Formula & Space group & System & Functional & Result \\
\hline
Pb$_3$Sn$_3$Se$_2$Te$_4$ & C2/m & +3% isotropic strain within the (010) plane & HSE06 hybrid DFT & computed direct band gap 0.579 eV \\
MgPd$_5$ & Cmmm & - & DFT (PBEsol) & formation energy per atom -0.33 eV per atom \\